First-principles data

compound; space group; theory; shear modulus [GPa]; Young's modulus [GPa]
ScAu4; I4/m; DFT-r2SCAN; 44; 119
ZrIn3; I4/mmm; r²SCAN+rVV10; 57; 141